Calculated properties

We ran PET-OMat-S+D3(BJ) (machine-learned potential) on rhombohedral BiSbSeTe₂ (R3m, no. 160) and found that its bulk modulus K is 44 GPa.

We ran DFT-LDA on Ag3AsO4 (P-43n) and found that its formation energy per atom is -0.68 eV/atom. In experiments on it, the formation enthalpy is -634.6 kJ/mol.